Computed values

Compound	Symmetry	Theory	Energy of formation [eV per atom]
Fe₃IrNi₂B₆	Amm2, orthorhombic	MACE-MPA-0 (machine-learned potential)	-0.22